| Compound | Space group | Method | μ$_{0M}$ [T] | Spin polarization ratio at the Fermi level [%] |
|---|---|---|---|---|
| Tl$_3$Mn$_2$ZrTe$_6$ (thallium manganese zirconium telluride) | #12 | r2SCAN+rVV10 | 0.30 | 82 |